1. a stack of WS2, MoS2 and WS2 (bottom to top) in AbA BaB AbA stacking, sites lettered from the bottom, anions in capitals, strained to a common lattice: HSE06 on r2SCAN+rVV10 geometries (remark: not checked against measurements) contribution of layer 2 from the bottom to the conduction band minimum 100 %, contribution of layer 3 from the bottom to the conduction band minimum 0.00 %
2. bare MgO(100), etch step *MgBr + HBr(g) → *MgBr-Br + H (on 1 O) (HBr splitting its H-Br bond; once the site has reacted with 1 HBr), 1.41 nm² cell: r2SCAN+rVV10 (remark: not checked against measurements; a barrierless path may exist; a lower path may exist; the product isn't quite the equation's) Ea,rev (from an intermediate) 0.91 eV
3. CH3C(C)CCH2 adsorbed on Ru/Si-terminated CsCl-type RuSi(110): rev-vdW-DF2 Bader charge on the adsorbate (net) -1.86 e, ΔWF on adsorption, 0.97 nm² per adsorbate -0.49 eV, highest harmonic vibrational frequency of the adsorbate 3047 cm^-1
4. uncovered amorphous Al2O3 surface, reaction Al(CH3COO)* + CH3COOH(g) → Al(CH3COO)2* + H* (on O) at a top Al atom (originally bonded to 3 O), surface unit cell of 1.11 nm²: rev-vdW-DF2//r2SCAN+rVV10 (remark: not checked against measurements; one patch of a glass that a learned potential made) ligand-uptake reaction energy -2.71 eV